Calculations on a surface Al atom (bonded to 3 N, and to N of the adsorbate; level with the adsorbate-free surface's top heavy atom) beside intact adsorbed SiH3(NiPr2) on clean AlN(10-10) surface (θ = 1.08 nm⁻²) with r2SCAN+rVV10 (remark: at best metastable, as a reacted form is lower) yield a shortest Al–N bond length of 1.79 angstrom, a maximum bond distance r_max(Al–N) of 1.89 angstrom and an aluminum–nitrogen bond distance to the adsorbate of 2.21 angstrom.